DFT results

r2SCAN gives LaTc₂C₂ [Fddd] a shortest Tc–C bond length of 2.07 Å and a shortest La–C bond length of 2.83 Å.